DFT results

Task: estimate the HSE result for an Au3BaSi(11-20) slab in R3m, No. 160 (6.8-Å-thick slab) (remark: doubtful: the cells may differ in a second way, such as a distortion that only some of them made, so their differences needn't come from the stated change).
Answer: vacuum work function 3.71 eV

Q: What does DFT-LDA give for a (10-10)-oriented slab of MgTlY (about 13 Å thick, with gold in place of the outermost thallium)?
A: The vacuum work function is 3.29 eV.

Q: What does rVV10 give for an Al2Au2Y(100) slab in I4/mmm, No. 139 (10.2-Å-thick slab)?
A: The vacuum work function is 4.47 eV.

Q: What does HSE give for an AlMoSb(100) slab in I4mm, No. 107 (5.2-Å-thick slab)?
A: The vacuum work function is 4.28 eV.

Task: estimate the HISS+SOC result for an ordered Mg0.5Zn0.5Hf0.5Zr0.5(110) slab in P4mm, No. 99 (4.4-Å-thick slab).
Answer: vacuum work function 3.63 eV

Task: estimate the GGA-PBEsol result for the (311) surface of CrRh3 in Pm-3m (6.8 Å film).
Answer: vacuum work function 4.65 eV

Task: estimate the optB88-vdW result for a PdZn3(100) slab in I4/mmm, No. 139 (3.8-Å-thick slab).
Answer: vacuum work function 4.23 eV

Task: estimate the optB88-vdW result for a SbScTe(010) slab in Pnma, No. 62 (4.0-Å-thick slab).
Answer: vacuum work function 4.53 eV

Task: estimate the rMS-RPBEl result for a (100) film of Ta4Ga2C (about 7 Å thick (on the ordered crystal's own axes)).
Answer: vacuum work function 4.22 eV

Q: What does MGGAC give for a Mo5Ta2(10-11) slab in R-3m, No. 166 (3.8-Å-thick slab)?
A: The vacuum work function is 4.14 eV.

Q: What does GGA-PBEsol give for the (110) surface of CrRh2Te4 in C2/m (11.3 Å film)?
A: The vacuum work function is 4.78 eV.

Q: What does r²SCAN+D3(BJ)-ATM give for the (100) surface of Nb3V5 in Cmmm (7.8 Å film)?
A: The vacuum work function is 3.69 eV.

Task: estimate the GGA-PBEsol result for a Rh2Ti2Y(100) slab in I4/mmm, No. 139 (8.4-Å-thick slab).
Answer: vacuum work function 3.86 eV

Task: estimate the HSE result for an OSc2(11-20) slab in P-3m1, No. 164 (6.4-Å-thick slab).
Answer: vacuum work function 3.23 eV

Q: What does HSE give for a Ba2O6SrTa(010) slab in C2/m, No. 12 (6.0-Å-thick slab)?
A: The vacuum work function is 5.20 eV.

Task: estimate the r²SCAN result for a (100)-oriented slab of Rh5V4 (slab thickness ca. 8 Å, Miller indices {110} in the underlying cubic lattice, Ir substitution at the outermost Rh positions).
Answer: vacuum work function 4.58 eV

Q: What does r²SCAN+D3(BJ)-ATM give for a GaNb(001) slab in I41/amd, No. 141 (4.9-Å-thick slab) (remark: doubtful)?
A: The vacuum work function is 3.93 eV.

Task: estimate the HSE result for the (110) surface of Fe2Pt3Ni in P4/mmm (5.7 Å film) (remark: doubtful: the run may have ended in a false, metastable or unconverged electronic or spin state).
Answer: vacuum work function 4.72 eV

Task: estimate the GAM result for a NbRu2Ti(110) slab in P4/mmm, No. 123 (6.5-Å-thick slab).
Answer: vacuum work function 4.30 eV

Q: What does r²SCAN give for a CeRh2Sn2(100) slab in P4/nmm, No. 129 (4.4-Å-thick slab) (remark: doubtful)?
A: The vacuum work function is 3.91 eV.

Q: What does HSE give for an AuPtW(110) slab in P4/nmm, No. 129 (9.8-Å-thick slab)?
A: The vacuum work function is 4.82 eV.

Task: estimate the r²SCAN result for a Pb3S4Sn(010) slab in C2/m, No. 12 (6.2-Å-thick slab) (remark: doubtful).
Answer: vacuum work function 3.74 eV

Q: What does GGA-PBEsol give for the (11-20) surface of RuRhCoAl in P3m1 (4.1 Å film)?
A: The vacuum work function is 4.32 eV.

Task: estimate the WC result for an Au6CrPd2(010) slab in C2/m, No. 12 (4.0-Å-thick slab) (remark: not the ground state).
Answer: vacuum work function 5.03 eV